Al2InO6Sc (space group #14) | MACE-MPA-0 (machine-learned potential) | ΔE_f: -2.7 eV/atom
O9STe2 (space group #65) | RPBE (remark: doubtful) | density of states N(E) averaged over approximately E_F ± 0.4 eV: 0.275 states/eV per atom
HgSeTeZn (space group #160), under uniaxial strain of -3% in the [0001] direction | DFT (PBE) | lattice parameter along the a axis: 4.441 angstrom | lattice parameter c: 20.82 angstrom | volumetric mass density: 6.621 g/cm^3 | mean nearest-neighbor separation: 2.574 angstrom | minimum first-shell distance around Hg: 2.711 angstrom | d_max from Hg to its first coordination shell: 2.818 angstrom
ordered Ge0.25Si0.75O2 (space group #150) | rigid-ion Morse (force field) | energy per atom referenced to the P3 atomic arrangement: -0.006 meV/atom
ZnGeN2 (space group P21/c), +1% uniaxial strain along [100] | HSE06@PBE | calculated band gap: 2.7 eV; vs measured: unstrained ZnGeN2 (Pna21): band gap 3.4 eV (photoluminescence)
t-hafnium oxide | DFT (PBE) | calculated band gap: 4.7 eV; vs measured: HfO2 (phase not stated): band gap 5.68 eV (approximate value)
Co3Cu4 (space group #166) | PET-OMat-S (machine-learned potential) (remark: without LO-TO splitting) | highest optical phonon frequency at Γ: 265 cm^-1
AlB2N2Sb (space group #8) | rVV10 | volumetric mass density: 3.384 g/cm^3 | mean nearest-neighbor separation: 1.666 angstrom | lattice parameter along the a axis: 5.585 angstrom | b-axis lattice constant: 7.739 angstrom | lattice parameter c: 5.051 angstrom | lattice parameter β (conventional cell): 116.9 deg